* AgInSe$_2$ (R$\bar{3}$m): HSE06 hybrid DFT (remark: doubtful: it includes the strain energy of another functional's geometry) formation energy -0.44 eV/atom [expt.: AgInSe2 (I-42d): formation enthalpy -241.8 kJ/mol]
* ordered Cd$_{0.5}$Hg$_{0.5}$O (Pmmn): r2SCAN+D3(BJ) formation energy -0.78 eV/atom
* YbAgIn$_2$ (Cmcm): PET-OMat-S (machine-learned potential) formation energy -0.30 eV/atom
* Ba$_3$Sr$_2$Ca (Cmmm): SG4 (remark: doubtful: it includes the strain energy of another functional's geometry) formation energy 0.02 eV/atom
* Pd$_3$Al (P4/mbm): TM formation energy -0.61 eV/atom
* Sb$_3$Se$_2$S (P1): rev-vdW-DF2 formation energy -0.16 eV/atom
* Zr$_4$IrRhCo$_2$ (Amm2): GGA-PBEsol formation energy -0.56 eV/atom
* Cu2HgSnS2Se2 (Fmm2): PET-OMat-S (machine-learned potential) formation energy -0.28 eV/atom
* ZrIrAlGa (Cmc2$_1$): r2SCAN meta-GGA formation energy -0.85 eV/atom
* NaNiO$_2$ (Pmmn): mBEEF (remark: doubtful: it includes the strain energy of another functional's geometry) formation energy -1.38 eV/atom
* Ge$_2$SnSi$_3$C$_6$ (P1): GGA-PBEsol formation energy 0.49 eV/atom
* HgSn3SbAs (P21/m): HSE06 hybrid DFT (remark: doubtful: it includes the strain energy of another functional's geometry) formation energy 0.07 eV/atom
* Y$_3$MoC$_3$ (Cmcm): optB86b-vdW (remark: doubtful: it includes the strain energy of another functional's geometry) formation energy -0.44 eV/atom
* Cd2SSe (Pmmn): r2SCAN meta-GGA formation energy -0.70 eV/atom
* Zn$_2$Ge$_2$SbAs$_3$ (C2): GGA-PBEsol formation energy -0.07 eV/atom
* MgCd3Hg3S7 (Cm): r2SCAN meta-GGA formation energy -0.69 eV/atom
* Ru$_3$NiAl$_6$ (Amm2): r2SCAN meta-GGA formation energy -0.70 eV/atom
* tetragonal Heusler FeRh$_2$Sn: GGA-PBEsol formation energy -0.29 eV/atom
* LuScNi2Ga4 (Amm2): optB88-vdW (remark: doubtful: it includes the strain energy of another functional's geometry) formation energy -0.63 eV/atom
* Cu$_5$Sn (R32): r2SCAN meta-GGA formation energy 0.05 eV/atom
* HfPt$_4$S$_2$Se$_8$ (Cm): r2SCAN+D3(BJ) formation energy -0.65 eV/atom
* Ca$_2$GeS$_4$ (Fddd): r2SCAN meta-GGA formation energy -1.56 eV/atom
* Rb$_2$SnI$_6$ (P2$_1$/c): rSCAN (remark: doubtful: it includes the strain energy of another functional's geometry) formation energy -1.16 eV/atom
* NbW$_2$Mo$_2$S$_{10}$ (Cm): MACE-MPA-0 (machine-learned potential) (remark: doubtful: it includes the strain energy of another functional's geometry) formation energy -0.87 eV/atom